| Compound | Space group | System | Theory | Remark | Result |
|---|---|---|---|---|---|
| SiO2 on 4H-SiC(0001) and (000-1) | - | Si atom (bonded to 1 H at 1.46 Å and 3 C at 1.87 to 1.92 Å; bonded to the added H; 0.8 Å into the 4H-SiC from the interface at the Si face (0001) of 4H-SiC) at an O vacancy with added 2 H (charge 0; 1.0 Å into the amorphous SiO2 from the interface at the Si face (0001) of 4H-SiC) in a stack | HSE06 ΔSCF | atoms' shifts narrowly missed their lab check; one small model of the interface; the frozen core made Si's shifts 12% too large in test molecules | ΔE_B(Si 2p) relative to the mean E_B inside the 4H-SiC without the defect -0.18 eV |
| SiO2/Si(001) under 1.5% biaxial compressive strain | - | Si atom (bonded to 4 O at 1.59 to 1.64 Å; 4.6 Å from the defect's centre; 5.4 Å into the amorphous SiO2 from the other interface) at interstitial H (charge +1; 4.8 Å into the amorphous SiO2 from the interface) in a stack | PBEsol ΔSCF on HSE06 geometries | atoms' shifts narrowly missed their lab check; one small model of the interface; the frozen core made Si's shifts 12% too large in test molecules; includes this model's interface dipole | ΔE_B(Si 2p) referenced to the mean E_B inside the Si without the defect 4.68 eV; initial-state component of the Si 2p binding-energy shift, referenced to the average peak position inside the pristine silicon 2.35 eV; Si 2p BE shift due to core-hole screening, relative to the mean line inside the Si in the absence of the defect 2.33 eV |
| 4H-SiC | P63mc | Cl–Ga complex (Cl_{C}–Ga_{Si}), 4H polytype, charge -2, on the C site with 4 Si at 1.88 to 1.90 Å and the Si site with 4 C at 1.88 to 1.89 Å, atom: Si with 3 C at 1.85 to 1.86 Å and 3 Si at 2.48 to 2.49 Å, 2.6 Å from the defect | HSE06 ΔSCF on r2SCAN geometries | such values missed their lab check; the frozen core may make Si's shifts 10 to 20% too large | ΔE_B(Si 2p) relative to the same site in the perfect lattice -1.76 eV; ΔE_B(Si 2p) relative to the perfect-crystal Si site average -1.75 eV |
| HfSiO4 | I41/amd | Si–Ti complex (Si_{Hf}–Ti_{Hf}), charge 0, atom: Si with 5 O at 1.72 to 1.91 Å and 1 Si at 2.55 Å, part of the defect | PBEsol ΔSCF on r2SCAN geometries | such values missed their lab check; the frozen core may make Si's shifts 10 to 20% too large | Si 2p core-level binding energy shift from the defect-free crystal 2.15 eV |
| HfO2/SiO2 on Si0.75Ge0.25(001) strained to Si | - | Si atom (bonded to 1 O at 1.64 Å, 1 P at 2.33 Å and 2 Si at 2.33 to 2.35 Å; bonded to the added P; 0.7 Å into the Si0.75Ge0.25 from the Si0.75Ge0.25/SiO2 interface at the channel's lower face) at a Si dangling bond (backed by two Ge and one Si) with P in place of the Si (charge 0; 0.5 Å into the Si0.75Ge0.25 from the Si0.75Ge0.25/SiO2 interface at the channel's lower face) in a stack | r2SCAN ΔSCF on HSE06 geometries | atoms' shifts narrowly missed their lab check; one small model of the interface; the alloy is an ordered stand-in; the frozen core made Si's shifts 12% too large in test molecules | Si 2p CLS vs. the mean BE in the defect-free Si0.75Ge0.25 interior 1.10 eV |